{"compound": "rhombohedral antimony telluride", "system": "tungsten on the antimony site", "method": "HSE06", "distance between W and its nearest neighbor Te in the 0 charge state [angstrom]": 2.80, "off-centre displacement of the W atom at charge 0 [angstrom]": 0.24}
{"compound": "trigonal tellurium", "system": "tungsten at an interstitial site", "method": "HSE06", "distance between W and its nearest neighbor Te in the +3 charge state [angstrom]": 2.60, "distance between W and its nearest neighbor Te in the +1 charge state [angstrom]": 2.64, "distance between W and its nearest neighbor Te in the 0 charge state [angstrom]": 2.64, "distance between W and its nearest neighbor Te in the -2 charge state [angstrom]": 2.59}